DFT results

An O vacancy (charge +1; the missing O was bonded to 2 Ga and 1 Zn; nearest metals Ga at 1.9 Å, Ga at 2.0 Å, Zn at 2.5 Å, Ga at 3.0 Å and Ga at 3.2 Å) in amorphous gallium-zinc oxide (5:1 Ga:Zn) was studied in LAK on r2SCAN geometries (remark: not checked against measurements; a learned potential made the glass; this form is never the stable one in HSE06), where its standard deviation of the full EPR spectrum due to In, Ga and H hyperfine splittings equals 81.8 mT, its standard deviation of the full EPR spectrum due to In, Ga and H hyperfine splittings excluding the largest-contributing nucleus equals 15.6 mT and its spin delocalization (participation ratio, fraction of the ~170-atom cell) equals 0.039.
Within HSE06 on r2SCAN geometries, interstitial H (charge 0; as H on metal; nearest metals Zn at 1.8 Å, Zn at 2.0 Å, In at 2.3 Å, Ga at 2.7 Å and Ga at 3.1 Å) in a-InGaZnO4 (cooling rate 270 K/ps) (remark: not checked against measurements; a learned potential made the glass; this form is never the stable one in HSE06) is found to have a standard deviation of the full EPR spectrum due to In, Ga and H hyperfine splittings of 21.5 mT, a standard deviation of the full EPR spectrum due to In, Ga and H hyperfine splittings excluding the largest-contributing nucleus of 15.7 mT and a spin delocalization (participation ratio, fraction of the ~170-atom cell) of 0.036.
Interstitial H (charge 0; as H on metal; nearest metals In at 1.9 Å, Ga at 2.0 Å, Zn at 2.4 Å, In at 3.5 Å and Zn at 3.6 Å) in amorphous In-Ga-Zn oxide (In:Ga:Zn = 3:1:1) was studied in LAK on r2SCAN geometries (remark: not checked against measurements; a learned potential made the glass; the structure isn't a minimum in HSE06; this form is never the stable one in HSE06), where its standard deviation of the full EPR spectrum due to In, Ga and H hyperfine splittings equals 28.4 mT, its standard deviation of the full EPR spectrum due to In, Ga and H hyperfine splittings excluding the largest-contributing nucleus equals 13.3 mT and its spin delocalization (participation ratio, fraction of the ~170-atom cell) equals 0.026.
An O vacancy holding one H (charge 0; as H on metal; the missing O was bonded to 3 In and 1 Zn; nearest metals Zn at 1.9 Å, In at 2.5 Å, Zn at 2.6 Å, In at 2.6 Å and In at 2.8 Å) in amorphous oxide with a metal composition of In:Ga:Zn = 5:1:6 was studied in LAK on r2SCAN geometries (remark: not checked against measurements; a learned potential made the glass; the structure isn't a minimum in HSE06; it may ionize in a larger cell; this form is never the stable one in HSE06), where its standard deviation of the full EPR spectrum due to In, Ga and H hyperfine splittings equals 322.5 mT, its standard deviation of the full EPR spectrum due to In, Ga and H hyperfine splittings excluding the largest-contributing nucleus equals 34.1 mT and its spin delocalization (participation ratio, fraction of the ~160-atom cell) equals 0.079.
Within HSE06 on r2SCAN geometries, an O vacancy (charge +1; the missing O was bonded to 2 Ga and 1 Zn; nearest metals Ga at 1.9 Å, Zn at 1.9 Å, Ga at 2.5 Å, Zn at 3.0 Å and Ga at 3.4 Å) in amorphous gallium-zinc oxide (1:1 Ga:Zn) (remark: not checked against measurements; a learned potential made the glass; this form is never the stable one in HSE06) is found to have a standard deviation of the full EPR spectrum due to In, Ga and H hyperfine splittings of 71.1 mT, a standard deviation of the full EPR spectrum due to In, Ga and H hyperfine splittings excluding the largest-contributing nucleus of 1.1 mT and a spin delocalization (participation ratio, fraction of the ~160-atom cell) of 0.036.
An O vacancy (charge +1; the missing O was bonded to 1 In and 3 Zn; nearest metals Zn at 1.7 Å, In at 1.8 Å, Zn at 2.2 Å, Zn at 2.7 Å and In at 3.2 Å) in amorphous indium-zinc oxide (1:2 In:Zn) was studied in HSE06 on r2SCAN geometries (remark: not checked against measurements; a learned potential made the glass; it may ionize in a larger cell; this form is never the stable one in HSE06), where its standard deviation of the full EPR spectrum due to In, Ga and H hyperfine splittings equals 222.3 mT, its standard deviation of the full EPR spectrum due to In, Ga and H hyperfine splittings excluding the largest-contributing nucleus equals 22.1 mT and its spin delocalization (participation ratio, fraction of the ~160-atom cell) equals 0.063.
Within LAK on r2SCAN geometries, an O vacancy (charge +1; the missing O was bonded to 3 Ga; nearest metals Ga at 1.6 Å, Ga at 1.9 Å, Ga at 2.4 Å, Zn at 3.5 Å and Zn at 3.7 Å) in amorphous gallium-zinc oxide (1:2 Ga:Zn) (remark: not checked against measurements; a learned potential made the glass; this form is never the stable one in HSE06) is found to have a standard deviation of the full EPR spectrum due to In, Ga and H hyperfine splittings of 48.5 mT, a standard deviation of the full EPR spectrum due to In, Ga and H hyperfine splittings excluding the largest-contributing nucleus of 33.5 mT and a spin delocalization (participation ratio, fraction of the ~160-atom cell) of 0.057.
Within LAK on r2SCAN geometries, an O vacancy (charge +1; the missing O was bonded to 2 Ga; nearest metals Ga at 1.9 Å, Ga at 2.4 Å, Zn at 2.7 Å, Ga at 2.9 Å and Zn at 3.0 Å) in amorphous oxide with a metal composition of In:Ga:Zn = 1:4:1 (remark: not checked against measurements; a learned potential made the glass; this form is never the stable one in HSE06) is found to have a standard deviation of the full EPR spectrum due to In, Ga and H hyperfine splittings of 101.9 mT, a standard deviation of the full EPR spectrum due to In, Ga and H hyperfine splittings excluding the largest-contributing nucleus of 14.1 mT and a spin delocalization (participation ratio, fraction of the ~170-atom cell) of 0.032.
Within HSE06 on r2SCAN geometries, an O vacancy (charge +1; the missing O was bonded to 2 Ga and 1 Zn; nearest metals Ga at 1.4 Å, Ga at 1.8 Å, Zn at 2.6 Å, Ga at 3.5 Å and Zn at 3.6 Å) in amorphous gallium-zinc oxide (2:1 Ga:Zn) (remark: not checked against measurements; a learned potential made the glass; this form is never the stable one in HSE06) is found to have a standard deviation of the full EPR spectrum due to In, Ga and H hyperfine splittings of 53.2 mT, a standard deviation of the full EPR spectrum due to In, Ga and H hyperfine splittings excluding the largest-contributing nucleus of 36.5 mT and a spin delocalization (participation ratio, fraction of the ~170-atom cell) of 0.044.
Interstitial H (charge 0; as H on metal; nearest metals Ga at 1.8 Å, Ga at 1.9 Å, Ga at 2.4 Å, Ga at 2.9 Å and Ga at 3.0 Å) in amorphous Ga2O3 was studied in LAK on r2SCAN geometries (remark: not checked against measurements; a learned potential made the glass; the structure isn't a minimum in HSE06; this form is never the stable one in HSE06), where its standard deviation of the full EPR spectrum due to In, Ga and H hyperfine splittings equals 16.5 mT, its standard deviation of the full EPR spectrum due to In, Ga and H hyperfine splittings excluding the largest-contributing nucleus equals 6.0 mT and its spin delocalization (participation ratio, fraction of the ~180-atom cell) equals 0.028.
Within r2SCAN meta-GGA, interstitial H (charge 0; as H on metal; nearest metals Zn at 1.9 Å, Zn at 2.8 Å, Zn at 3.0 Å, In at 3.0 Å and In at 3.1 Å) in amorphous In-Zn oxide (In:Zn = 5:1) (remark: not checked against measurements; a learned potential made the glass; this form is never the stable one in HSE06) is found to have a standard deviation of the full EPR spectrum due to In, Ga and H hyperfine splittings of 21.4 mT, a standard deviation of the full EPR spectrum due to In, Ga and H hyperfine splittings excluding the largest-contributing nucleus of 7.6 mT and a spin delocalization (participation ratio, fraction of the ~170-atom cell) of 0.023.
An O vacancy (charge +1; the missing O was bonded to 3 In and 1 Zn; nearest metals In at 2.1 Å, Zn at 2.2 Å, In at 2.2 Å, In at 2.6 Å and Ga at 3.3 Å) in amorphous In-Ga-Zn oxide (In:Ga:Zn = 2:1:1) was studied in LAK on r2SCAN geometries (remark: not checked against measurements; a learned potential made the glass; it may ionize in a larger cell; this form is never the stable one in HSE06), where its standard deviation of the full EPR spectrum due to In, Ga and H hyperfine splittings equals 208.8 mT, its standard deviation of the full EPR spectrum due to In, Ga and H hyperfine splittings excluding the largest-contributing nucleus equals 132.6 mT and its spin delocalization (participation ratio, fraction of the ~170-atom cell) equals 0.105.